DFT results

Ca in place of Hf at the 180° domain wall on (010) in polar orthorhombic (Pca21) Hf0.5Zr0.5O2, with the tetragonal pattern reversed and the polar layers in register, which is locally Pbca, cations ordered in planes that alternate along c, charge -2, defect at (0, 0, 0) of the non-polar parent's cell, one defect per 53 Å² of wall by r2SCAN+rVV10 → shortest bond of Ca (at its best place at the wall) 2.20 Å, Bader charge of Ca (at its best place at the wall) 1.58 e, shortest bond of Ca (in its preferred domain) 2.20 Å, Bader charge of Ca (in its preferred domain) 1.58 e